Calculated properties

Compound	Case	Method	Remark	Result
hydroxylated monoclinic ZrO2(-111) surface (4.5 bridging OH/nm²)	N atom (in C6H6N; bonded to H and C, and to Zr of the surface) of the adsorbed product of the step OH* + aniline → NHPh* + H2O, coverage 0.75 per nm²	PBEsol ΔSCF on r2SCAN+rVV10 geometries	not checked against measurements; the product may have lower forms	N 1s binding energy shift relative to N bonded to 2 H and C in gas-phase aniline -3.22 eV
Cl/Si(100)-(2×1) (1 ML, one Cl per dimer atom)	N atom (in C2H6N; bonded to 2 C, and to Si of the surface; N-C 1.48 to 1.49 Å, N-surface Si 1.82 Å) of reacted Sn(NMe2)4 (split into C4H12Cl2N2Sn (with Cl2 from the slab, with no bond to the surface) and 2 × C2H6N (on Si)), coverage 0.85 per nm²	PBEsol ΔSCF on r2SCAN+rVV10 geometries	not checked against measurements; other products may be lower	ΔBE(N 1s) relative to N bound to 2 C and Sn in TDMASn vapor 0.61 eV
OH-terminated m-HfO2(-111) (terminal OH: 2.3 nm⁻², bridging OH: 2.3 nm⁻²)	N atom (in C9H17HfN2O3; bonded to 2 C and Hf, and to Hf of the surface; one of 2 alike) of the adsorbed product of the step O-Hf(C5H5)(NMe2)2* + O3 → O-Hf(NMe2)2(C5H5O3)* (earlier: HfCp(NMe2)3 binds at O-H and loses NMe2 as HNMe2), coverage 0.76 per nm²	PBEsol ΔSCF on r2SCAN+rVV10 geometries	not checked against measurements; the product may have lower forms	ΔEB(N 1s) relative to N bound to one Hf and 2 C in gaseous (C5H5)Hf[N(CH3)2]3 0.00 eV
SiO2(101) (α-cristobalite, single SiOH: 4.9 nm⁻²)	N atom (in Cl2H3HfN2; bonded to 2 H, N and Hf) of the adsorbed product of the step O-HfCl3* + N2H4 → O-HfCl2(NHNH2)* + HCl (earlier: HfCl4 binds at O-H and loses Cl as HCl), coverage 0.61 per nm²	HSE06 ΔSCF on r2SCAN+rVV10 geometries	not checked against measurements; the product may have lower forms	N 1s core-level shift with respect to N bound to 2 H and another N in gaseous N2H4 0.73 eV
pristine surface of amorphous InGaZnO4	N atom (in H8NSi3; bonded to 3 Si, and to Zn of the surface) of reacted trisilylamine (split into H8NSi3 (on O and Zn) and H (on Ga)), coverage 0.86 per nm²	PBEsol ΔSCF on r2SCAN+rVV10 geometries	not checked against measurements; one small patch, and a learned potential made the glass; other products may be lower	ΔEB(N 1s) relative to N bound to 3 Si in SiH3(NSi2H6)(g) 0.63 eV
GaN	F_{N} center, charge +2, atom: N with 4 Ga at 1.89 to 1.97 Å, 3.2 Å from the defect	PBEsol ΔSCF on r2SCAN geometries	such values missed their lab check	N 1s XPS chemical shift relative to the defect-free host 0.93 eV
beta-Si3N4	nearest-neighbor P_{Si}–H_{i} pair, charge 0, atom: N with 1 P at 1.73 Å and 2 Si at 1.75 Å, 1.7 Å from the defect	HSE06 ΔSCF on r2SCAN geometries	such values missed their lab check	N 1s core-level shift relative to the same site in the perfect crystal 0.28 eV; N 1s BE shift referenced to the mean over N sites in the pristine host 0.38 eV
O-precovered Ru(0001) (0.25 ML, hcp sites, 2×2)	N atom (bonded to 3 C, and to Ru of the surface) of intact adsorbed NMe3, coverage 0.99 per nm²	RPBE ΔSCF on r2SCAN+rVV10 geometries	not checked against measurements	core-level N 1s binding-energy shift (relative to N bonded to 3 C in gaseous NMe3, after adding the adsorbate-free surface's work function) 0.10 eV
sinoite (Si2N2O)	nearest-neighbor Al_{Si}–V_{N} pair, charge 0, atom: N with 2 Si at 1.69 to 1.70 Å and 1 Al at 1.78 Å, 1.8 Å from the defect	PBEsol ΔSCF on r2SCAN geometries	such values missed their lab check	N 1s XPS chemical shift relative to the defect-free host -0.59 eV
NH2/H-terminated AlN(10-10) (one NH2 on each top-layer Al, one H on each top-layer N)	N atom (in C6H18HfN3; bonded to 2 C and Hf; one of 3 alike) of the adsorbed product of the step N-H* + Hf(NMe2)4 → N-Hf(NMe2)3* + HNMe2, coverage 1.08 per nm²	PBEsol ΔSCF on r2SCAN+rVV10 geometries	not checked against measurements; the product may have lower forms	N 1s BE shift from N attached to 2 C and one Hf in TDMAHf vapor -1.62 eV
amorphous Al2O3 surface with F at an areal density of 7.2 atoms/nm²	N atom (bonded to N) of intact adsorbed N2O, coverage 0.90 per nm²	PBEsol ΔSCF on r2SCAN+rVV10 geometries	not checked against measurements; one small patch, and a learned potential made the glass; the surface is metastable, as it has a lower form; less sure, as electrons probably drifted into a level that the hole pulls down	ΔBE(N 1s) vs. N bonded to N in N2O(g) 0.70 eV